DFT results

YLuSi2O7 (C2), +0.75% uniaxial strain along [010] by MACE-MPA-0 (machine-learned potential) -> volume 13.1 Å³/atom
Pb4Sb2S5Te2 (R-3m), -2.4% uniaxial strain along [1-100], other dimensions held by rev-vdW-DF2 -> energy relative to the unstrained cell 4.713 meV/atom, uniaxial stress, positive in tension -2.255 GPa